titanium manganese ruthenium germanide (TiMnRuGe) (space group I-4m2)
functional: r2SCAN with spin–orbit coupling
magnetic anisotropy energy: 0.11 meV per magnetic atom

MnGeSe3 (space group P2_1/m)
functional: r2SCAN with spin–orbit coupling
magnetic anisotropy energy: 0.36 meV per magnetic atom
magnetic anisotropy field: 3.7 T

zinc manganese fluoride (ZnMn2F6) (space group Pnnm)
functional: r2SCAN with spin–orbit coupling
magnetic anisotropy energy: 0.0046 meV per magnetic atom

sodium iron indium oxide (Na2FeInO4) (space group P2/m)
functional: r2SCAN with spin–orbit coupling
magnetic anisotropy energy: 0.098 meV per magnetic atom

MnCuAu4 intermetallic (space group P4/mmm)
functional: r2SCAN with spin–orbit coupling
magnetic anisotropy energy: -1.0 meV per magnetic atom

cesium manganese phosphide (CsMnP) (space group P4/nmm)
functional: r2SCAN with spin–orbit coupling
magnetic anisotropy energy: 0.17 meV per magnetic atom

iron cobalt aluminum germanide (FeCoAlGe) (space group F-43m)
functional: r2SCAN with spin–orbit coupling
magnetic anisotropy energy: 0.18 meV per magnetic atom

cobalt aluminum germanide (Co2AlGe) (space group P4/mmm)
functional: r2SCAN with spin–orbit coupling
magnetic anisotropy energy: -0.015 meV per magnetic atom

AgFeP2O7 (space group P21/c)
functional: r2SCAN with spin–orbit coupling
magnetic anisotropy energy: 0.043 meV per magnetic atom

Nb2Mn3Sn intermetallic (space group P6_3/mmc)
functional: r2SCAN with spin–orbit coupling
magnetic anisotropy energy: 0.087 meV per magnetic atom

cesium technetium bromide (Cs2TcBr6) (space group Fm-3m)
functional: r2SCAN with spin–orbit coupling
magnetic anisotropy energy: 0.0057 meV per magnetic atom

titanium vanadium nitride (Ti4VN) (space group Cmc2_1)
functional: r2SCAN with spin–orbit coupling
magnetic anisotropy energy: 0.019 meV per magnetic atom

Ti2MnSi2 (space group Immm)
functional: r2SCAN with spin–orbit coupling
magnetic anisotropy energy: 0.042 meV per magnetic atom

TlFe(PO4)2 (space group C2/m)
functional: r2SCAN with spin–orbit coupling
magnetic anisotropy energy: 0.14 meV per magnetic atom

KMgMoCl6 (space group P-31c)
functional: r2SCAN with spin–orbit coupling
magnetic anisotropy energy: 0.027 meV per magnetic atom